Formula; Space group; Method; Frequency of the lowest Γ-point optical mode (negative values denote imaginary frequencies) [cm⁻¹]
Zn5STe4; R3m; MACE-MPA-0 (machine-learned potential); 29.80